| Formula | System | Method | Remark | Surface energy σ (mean of both faces, relative to the crystal and free HF at 0 K) [J m-2] | ΔE vs. bulk m-phase (P21/c) and free HF at 0 K [meV per cation] | Average adsorption energy E_ads per HF molecule, referenced to the clean slab (negative if favourable) [eV] |
|---|---|---|---|---|---|---|
| unsupported 5-cation-layer HfO2 (-111) slab cleaved from the monoclinic P21/c phase | adsorbate density 4 HF/44 Å² on each face | LDA on r2SCAN+rVV10 geometries | not checked against measurements | -1.33 | -361.1 | -1.852 |